First-principles data

We ran r²SCAN+rVV10 on amorphous 89HfO2–11ZrO2 (mol%) (remark: a learned potential made the glass) and found that its dens. is 9.02 g/cm^3. When amorphous 77.3ZrO2–12.3Ta2O5–10.4La2O3 (mol%) is calculated with r²SCAN+rVV10 (remark: a learned potential made the glass), the mass density ρm is 6.183 g/cm^3, the modulus of elasticity in tension is 118.629 GPa, the average number of nearest neighbors per cation is 6.541, the mean nearest-neighbour bond distance is 2.183 Å and the formation energy is -3.566 eV atom⁻¹. When amorphous 74.3ZnO–12In2O3–7.8Ga2O3–6SnO2 (mol%) is calculated with r²SCAN+rVV10 (remark: a learned potential made the glass), the dens. is 5.93 g/cm^3. When amorphous 53.3HfO2–21.2Y2O3–25.5TiO2 (mol%) is calculated with r²SCAN+rVV10 (remark: a learned potential made the glass), the dens. is 6.96 g/cm^3. We ran r2SCAN on amorphous Co83B17 (remark: a learned potential made the glass; some cells are partly ordered) and found that its dens. is 8.48 g/cm^3. We ran r²SCAN+rVV10 on amorphous As30Ge18Te52 (remark: a learned potential made the glass) and found that its dens. is 5.25 g/cm^3. When amorphous Sb13As11Se57.8Te18.2 is calculated with a learned potential, the ρ_mass is 4.914 g/cm^3 and the number density is 31.835 atoms/nm³. When amorphous As24Se39Te37 is calculated with r²SCAN+rVV10 (remark: a learned potential made the glass), the dens. is 4.95 g/cm^3. We ran r²SCAN+rVV10 on amorphous 70.5Al2O3–20Na2O–9.5SiO2 (mol%) (remark: a learned potential made the glass) and found that its mass density ρm is 2.779 g/cm^3, its modulus of elasticity in tension is 104.891 GPa, its average number of nearest neighbors per cation is 4.444, its mean nearest-neighbour bond distance is 1.937 Å and its formation energy is -3.044 eV atom⁻¹. When amorphous 62.4ZnO–23.7GeO2–7.5In2O3–6.5SnO2 (mol%) is calculated with r²SCAN+rVV10 (remark: a learned potential made the glass), the dens. is 5.55 g/cm^3. We ran r2SCAN on amorphous Ni44Au31P25 (remark: a learned potential made the glass; the alloy has partly unmixed) and found that its dens. is 11.3 g/cm^3. When amorphous Zr51Ti49 is calculated with r2SCAN (remark: a learned potential made the glass), the mass density ρm is 5.702 g/cm^3, the average number of nearest neighbors per atom is 12.095, the mean nearest-neighbour bond distance is 3.053 Å and the formation energy is 0.138 eV atom⁻¹.